According to DD-PBE0 on HSE06 geometries, Be on Ga's site in β-Ga2O3 in C2/m (charge 0, spin 1/2, on the Ga site with 4 O at a mean 1.84 Å, about Cs symmetry, nucleus: Ga with 4 O at 1.83 to 1.87 Å, 3.36 Å from the atom with the most spin, mean of 2 alike) (remark: the isotropic part lacks core polarization) has an isotropic hf interaction constant a of ⁶⁹Ga of -2.69 MHz and an axial hyperfine coupling constant b of ⁶⁹Ga (with A∥ = a + 2b) of 0.42 MHz.

At the HSE06 level, Os incorporated on the Ga sublattice in wurtzite gallium(III) nitride in #186 (charge +3, spin 1, about C3v symmetry, nucleus: Ga with 4 N at 1.92 to 2.08 Å, 3.29 Å from the atom with the most spin, mean of 3 alike) (remark: the isotropic part lacks core polarization) shows an isotropic hf interaction constant a of ⁶⁹Ga of 4.15 MHz and an axial hyperfine coupling constant b of ⁶⁹Ga (with A∥ = a + 2b) of 3.74 MHz.